DFT results

Calculations on rhombohedral Ge₅SiN₈ (R3̄m, No. 166) (-3.6% strain applied along the [11̄00] axis) with rSCAN (remark: doubtful) yield a mh* (harmonic average over directions) of 0.794 m₀.
Calculations on tetragonal Ti₂CaSr₂O₇ (I4mm, No. 107) (ε_biax = +1.5% in the (100) plane) with revPBE yield a mh* (harmonic average over directions) of 1.436 m₀.